Computed values

With r2SCAN+rVV10, we obtain for the reaction Ru(chd)(CO)2* + H2 → RuH(CO)2(chd·H)* on amorphous MoO3 with 4.1 OH per nm² (a model of molybdenum's native oxide), carrying the product of Ru(chd)(CO)3 → Ru(chd)(CO)2* + CO (1.46 nm² cell) (remark: not checked against measurements; one patch of a glass that a learned potential made; the precursor's own reaction is doubtful) a reaction energy from the separated reactants to the adsorbed products of -0.48 eV. Calculations on the reaction O-H* + HfCl4 → O-HfCl3* + HCl at a full inhibitor layer of 1,2-ethanedithiol (bound by ethanedithiol + OH* → C2H5S2* + H2O; 3.3 per nm²), less one molecule per cell, on OH-terminated amorphous HfO2 (6.7 OH nm⁻²) (1.19 nm² periodic slab model) with optB88-vdW//r2SCAN+rVV10 (remark: not checked against measurements; an unconfirmed saddle; one patch of a glass that a learned potential made) yield a ΔE_TS (vs. separated reactants) of -0.43 eV, an E_TS − E_IS, with the adsorbed state as initial state (IS) of 0.90 eV and a TS energy on the inhibited surface relative to that on the uninhibited surface, each at its best site of 1.07 eV. Calculations on the reaction MoF6 → MoF5* + F* at a full inhibitor layer of aniline (bound by aniline → C6H6N* + ½ H2; 2.7 per nm²) on bare W(110) surface (1.48 nm² surface unit cell, gas-phase pressure of 10 Pa) with transition-state theory on r2SCAN+rVV10 (remark: not checked against measurements; from a constrained structure, not a true saddle; with estimated vibrations) yield an Arrhenius activation energy referenced to the adsorbed state at 400 °C of 0.47 eV, a log10 A (s⁻¹), reaction from the adsorbed state, 400 °C of 13.2, a log10 k_fwd (k_fwd in s⁻¹, adsorbed reactant) at 400 °C of 9.7, a log10 of the reverse rate constant in s⁻¹ at 400 °C of 9.4 and a log10 of the forward turnover frequency in s⁻¹ at 400 °C, neglecting the reverse reaction of 4.1. Calculations on the reaction AlH3(NMe3) → AlH3* + NMe3 (AlH3(NMe3) = trihydrido(trimethylamine)aluminium) at a full inhibitor layer of (dimethylamino)trimethylsilane (bound by SiMe3(NMe2) + H* → SiC3H9* + C2H7N; 2.8 per nm²), less one molecule per cell, on OH-terminated amorphous SiO2 (4.1 OH nm⁻²) (1.45 nm² periodic slab model) with r2SCAN+rVV10 (remark: not checked against measurements; from a constrained structure, not a true saddle; one patch of a glass that a learned potential made; the products lie above the transition state; the slab has a lower form) yield a ΔE_TS (vs. separated reactants) of -0.09 eV and a TS energy on the inhibited surface relative to that on the uninhibited surface, each at its best site of 0.15 eV. Calculations on the reaction Mo(CO)6 → Mo(CO)5* + CO* at a full inhibitor layer of 2,2,6,6-tetramethyl-3,5-heptanedione (enol) (bound by Hthd → C11H19O2* + ½ H2; 1.7 per nm²) on bare TiN(100) (1.78 nm² cell) with r2SCAN+rVV10 (remark: not checked against measurements; an unconfirmed saddle; its electronic state is in doubt) yield an E_TS − E_IS, with the adsorbed state as initial state (IS) of 0.53 eV. With optB88-vdW//r2SCAN+rVV10, we obtain for RuO4 adsorbed on bare Cu(100) surface (1.01 nm² periodic slab model) (remark: not checked against measurements) an adsorption energy for molecular (undissociated) adsorption, negative if favorable of -2.76 eV. Calculations on the reaction Ru(EtCp)2 → Ru(EtCp)* + EtCp* (Ru(EtCp)2 = bis(ethylcyclopentadienyl)ruthenium) at a full inhibitor layer of aniline (bound by aniline + OH* → C6H6N* + H2O; 4.9 per nm²), less one molecule per cell, on hydroxyl-covered wurtzite ZnO(0001) (bridging OH coverage 5.6 nm⁻²) (1.44 nm² surface unit cell, gas-phase pressure of 10 Pa) with transition-state theory on r2SCAN+rVV10 (remark: not checked against measurements; a structure isn't fully relaxed; a surface atom is drawn up, over an unknown barrier; from a constrained structure, not a true saddle; the polar slab has an unscreened field; with estimated vibrations) yield a log10 A (s⁻¹), reaction from the adsorbed state, 250 °C of 13.6 and a log10 k_fwd (k_fwd in s⁻¹, adsorbed reactant) at 250 °C of -71.2. With transition-state theory on optB88-vdW//r2SCAN+rVV10, we obtain for H2O adsorbed on a full inhibitor layer of butanethiol (bound by BuSH + OH* → C4H9S* + H2O; 3.8 per nm²) on amorphous RuO2 film on Ru(0001) bearing 3.8 OH/nm² (model of the native oxide on Ru) (1.57 nm² periodic slab model) (remark: r2SCAN+rVV10 missed its lab check on layers' densities and losses; its electronic state is in doubt; one patch of a glass that a learned potential made) an Arrhenius E_a for molecular desorption at 250 °C of 0.68 eV, a common logarithm of k_des in s⁻¹ for the molecularly adsorbed species leaving intact at 150 °C of 9.1, a common logarithm of k_des in s⁻¹ for the molecularly adsorbed species leaving intact at 250 °C of 10.7, a common logarithm of k_des in s⁻¹ for the molecularly adsorbed species leaving intact at 350 °C of 11.8 and a common logarithm of k_des in s⁻¹ for the molecularly adsorbed species leaving intact at 450 °C of 12.5.